DFT results

HISS run on (010)-oriented MgSiPAs surface (space group Cc, No. 9), 12.4 Å film finished: E_vac − E_VBM = 6.0 eV
PBEsol run on Al2AsSb (space group P3m1), (11-20) surface, 8.3 Å film finished: E_vac − E_VBM = 5.2 eV